Compound & Space group & System & Theory & Remark & Formation energy per atom [eV per atom] & lab value \\
\hline
SnVPt2Se8 & P2/m & - & rVV10 & - & -0.37 & - \\
Pt5IrGe3 & Amm2 & - & PET-OMat-S (machine-learned potential) & - & -0.30 & - \\
manganese diselenide & Cmmm & - & DFT-PBEsol & - & -0.28 & MnSe2 (Pa-3): formation enthalpy -180.5 kJ/mol, or -0.6236 eV/atom (single crystal, 298.15 K, recalculated from 630-760 K with estimated heat capacity, emf) \\
In2Ga3As5 & Imm2 & - & DFT-r2SCAN & - & -0.41 & - \\
BaAl2SnO6 & P4/mmm & - & rSCAN & - & -2.52 & - \\
In2Ga2Al3Sb7 & R3m & - & DFT-r2SCAN & - & -0.23 & - \\
Ga3AlN3As & Pm & - & DFT-r2SCAN & - & -0.55 & - \\
VPO5 & P4/nmm & started as P4/n & LAK & - & -2.48 & VPO5 (phase not stated): formation enthalpy -1658.5 kJ/mol (298 K) \\
HgS & P42/mnm & - & DFT (LDA) & doubtful: it includes the strain energy of another functional's geometry & -0.19 & HgS (α, P3121): formation enthalpy -58 kJ/mol \\
In2SnS & Pmn2_1 & - & DFT-r2SCAN & - & -0.27 & - \\
ZnAl2B6 & P6/mmm & - & RPA@r2SCAN & - & 0.03 & - \\
C40 niobium disilicide & - & - & PET-OMat-S (machine-learned potential) & - & -0.54 & formation enthalpy -138.2 kJ/mol \\
ThTlLiSe3 & Cmcm & - & DFT-PBEsol & - & -1.25 & - \\
SrCaIr2In8 & Pmm2 & - & DFT-PBEsol & - & -0.38 & - \\
AgAuSn & F-43m & - & SevenNet-0 (machine-learned potential) & - & -0.11 & - \\
Sr4Se3 & R-3m & - & DFT-HSE06 & - & -1.90 & - \\